DFT results

r2SCAN+rVV10 predicts that the (11-20) surface of Li7MgBi [P3m1] has an electron work function of 3.3 eV.
DFT-LDA predicts that the (130) facet of yttrium germanide YGe3 [Cmcm] has an electron work function of 4.2 eV.
r2SCAN+rVV10 gives the (100) facet of strontium calcium iodide SrCaI4 [P212121] a γ_surf of 0.3 J/m².
r2SCAN+rVV10 gives HgZnSnGeP4 [I-4] a formation energy from the elements of -0.1 eV atom⁻¹.
DFT (PBEsol) gives the (111) facet of iridium platinum silicide IrPt3Si2 [P-4m2] a γ_surf of 2.2 J/m².
r2SCAN+rVV10 gives the tantalum nickel sulfide Ta2NiS6 [P-31m] a bulk elastic modulus of 43 GPa.
r2SCAN meta-GGA predicts that the strontium magnesium silver arsenide Sr2Mg3AgAs4 [P3m1] has a net magnetization of 0.0 Bohr magnetons per atom.
r2SCAN meta-GGA predicts that the (103) facet of ThCr2Si2-type SmIr2Si2 has a γ_surf of 1.8 J/m².
r2SCAN+U+rVV10 predicts that the molybdenum fluoride MoF3 [Pm-3m] has a formation energy from the elements of -2.7 eV atom⁻¹.
r2SCAN meta-GGA predicts that the (010) facet of intermetallic Ca2CuAu2 [C2/c] (slab: large) has a r²SCAN adsorption energy of C of 3.47 eV.
r2SCAN meta-GGA predicts that ScTi3C3N [P4/nmm] has a volume of 10 A^3/atom.
r2SCAN meta-GGA gives the magnesium cobalt germanide MgCo2Ge2 [I4/mmm] a shear modulus μ of 41 GPa and a Young modulus of 112 GPa.